First-principles data

With r2SCAN on r2SCAN+rVV10 geometries, we obtain for a surface Zn atom (bonded to 3 O, and to Zn of the adsorbate; 1.4 Å below the adsorbate-free surface's top heavy atom) beside intact adsorbed ZnEt2 on hydroxylated wz-ZnO(0001) (5.6 μ-OH nm⁻²) (coverage 0.92 per nm²) (remark: the slab has an unscreened polarization field; at best metastable, as a reacted form is lower; a bond of the surface opens) a Bader charge of Zn (ground state) of 1.21 e and a Bader charge of Zn (with the core hole, counting its charge) of 1.76 e.
Calculations on Ag at the Zn position paired with a S monovacancy (Ag_Zn–V_S) in zinc-blende ZnS (charge -1) with r2SCAN meta-GGA yield a Bader charge of Zn (mean over 3 atoms 2.6 Å from the defect's centre) of 0.77 e, a Bader charge of S (mean over 3 atoms 2.8 Å from the defect's centre) of -0.92 e, a Bader charge of S (mean over 3 atoms 3.9 Å from the defect's centre) of -0.94 e, a Bader charge of Zn (mean over 5 atoms 3.9 Å from the defect's centre) of 0.93 e, a Bader charge of Zn (mean over 3 atoms 4.7 Å from the defect's centre) of 0.94 e and a Bader charge of S (mean over 3 atoms 4.7 Å from the defect's centre) of -0.94 e.
Calculations on a surface Zn atom (bonded to 4 O; 2.6 Å below the adsorbate-free surface's top heavy atom) beside the adsorbed product of the step O-GaEt2* + H2O → O-GaEt(OH)* + C2H6 (earlier: GaEt3 binds at O-H and loses Et as C2H6) on amorphous InGaZnO4 with 6.9 OH per nm² (coverage 0.86 per nm²) with r2SCAN on r2SCAN+rVV10 geometries (remark: one small patch, and a learned potential made the glass; the surface is metastable, as it has a lower form; the product may have lower forms) yield a Bader charge of Zn (ground state) of 1.29 e and a Bader charge of Zn (with the core hole, counting its charge) of 1.89 e.
Calculations on vacancy-mediated Zn diffusion in NiSi₂ (nickel disilicide) (Fm3̄m, No. 225) (on Si's site, paired with a vacancy of Si) with r2SCAN meta-GGA yield a Bader charge of Zn (at the transition state) of 0.38 e, a magnetic moment of Zn (at the transition state) of 0 μB, a relaxation volume (at the transition state) of -7.1 Å³, a shortest Zn-Ni distance (at the transition state) of 2.42 Å and a shortest Zn-Si distance (at the transition state) of 2.62 Å.
With r2SCAN meta-GGA, we obtain for Zn interstitial migration in IrO₂ (iridium(IV) oxide) (P4₂/mnm, No. 136) (remark: a structure wasn't relaxed in its final electronic state) a Bader charge of Zn (at the transition state) of 1.29 e, a magnetic moment of Zn (at the transition state) of 0 μB, a relaxation volume (at the transition state) of 11.0 Å³, a shortest Zn-O distance (at the transition state) of 1.88 Å and a shortest Zn-Ir distance (at the transition state) of 2.41 Å.
With r2SCAN meta-GGA, we obtain for C at the O position paired with Zn at the Ga position (C_O–Zn_Ga) in β-gallium sesquioxide (charge +3, on the O site with 3 Ga at 1.84 to 1.94 Å and the Ga site with 4 O at 1.84 to 1.87 Å, atom: Zn with 3 O at 1.89 to 2.33 Å and 2 Ga at 2.44 to 2.58 Å, part of the defect) a Bader charge of Zn (ground state) of 0.76 e.
With r2SCAN meta-GGA, we obtain for an Zn atom inserted into amorphous W₄N (relaxed from the largest voids, mean over sites) (remark: a learned potential made the glass) a Bader charge of Zn (at rest) of -0.06 e, a Bader volume of Zn (at rest) of 11.8 Å³, a magnetic moment of Zn (at rest) of 0 μB and a distance from Zn to its nearest atom (at rest) of 2.16 Å.
Calculations on vacancy-mediated Zn diffusion in ZrC (zirconium(IV) carbide) (Fm3̄m, No. 225) (on Zr's site, paired with a vacancy of Zr) with r2SCAN meta-GGA yield a Bader charge of Zn (in the lowest state) of 0.63 e, a magnetic moment of Zn (in the lowest state) of 0 μB, a relaxation volume (in the lowest state) of -4.9 Å³ and a shortest Zn-C distance (in the lowest state) of 2.18 Å.
Calculations on Zn interstitial migration in TiB₂ (titanium diboride) (P6/mmm, No. 191) with r2SCAN meta-GGA yield a Bader charge of Zn (at the transition state) of -0.08 e, a magnetic moment of Zn (at the transition state) of 0 μB, a relaxation volume (at the transition state) of 18.9 Å³, a shortest Zn-B distance (at the transition state) of 1.94 Å and a shortest Zn-Ti distance (at the transition state) of 2.06 Å.
With r2SCAN meta-GGA, we obtain for In at the Zn position paired with Li at the Zn position (In_Zn–Li_Zn) in ZnSe (zinc monoselenide) (charge 0) a Bader charge of Zn (mean over 2 atoms 5.2 Å from the defect's centre) of 0.80 e, a Bader charge of Zn (mean over 2 atoms 5.3 Å from the defect's centre) of 0.80 e, a Bader charge of Zn (one atom 5.9 Å from the defect's centre) of 0.80 e and a Bader charge of Zn (one atom 6.1 Å from the defect's centre) of 0.80 e.